DFT results

According to DFT (LDA), Rb3Li2I5 (Immm) (remark: doubtful) has a hole effective mass (harmonic mean over directions) of 0.758 m₀.